First-principles data

## InAg2 in I41/amd, (001)-oriented surface, 12.6 Å film
hybrid DFT (HSE06) results
work function: 4.12 eV

## rock-salt BiPu, (110)-oriented surface, 11.1 Å film
DFT-PBEsol results
remark: not the ground state
work function: 3.71 eV

## Ir3Zr2Mg in P4/mmm, (101)-oriented surface, 12.4 Å film
rMS-RPBEl results
work function: 3.42 eV

## Sn2Au2PdSb2 in C2/m, (110)-oriented surface, 11.8 Å film
r2SCAN+SOC results
work function: 4.52 eV

## CoRh2W, (100) thin film, about 8 Å thick ({0001} on the underlying hexagonal axes), with Mo for the outermost Co
HISS results
remark: doubtful
work function: 5.39 eV

## CoFe4 in Fmmm, (001)-oriented surface, 9.9 Å film
DFT-PBEsol results
work function: 5.03 eV

## Zr2CoSi2 in C2/m, (010) surface, 3.8 Å film
DFT-PBEsol results
work function: 4.25 eV

## SnAgBa in P4/nmm, (100)-oriented surface, 7.3 Å film
DFT (r2SCAN) results
work function: 2.84 eV

## Pd2AsTe in P21/c, (010)-oriented surface, 6.4 Å film
DFT (r2SCAN) results
work function: 5.02 eV

## SnAuYCa in F-43m, (110)-oriented surface, 10.3 Å film
optB88-vdW results
work function: 3.62 eV

## IrV2WO8 in Imm2, (100)-oriented surface, 9.8 Å film
EV93 results
work function: 4.55 eV

## Sc2PBi in R-3m, (11-20)-oriented surface, 9.5 Å film
DFT-PBEsol results
work function: 4.09 eV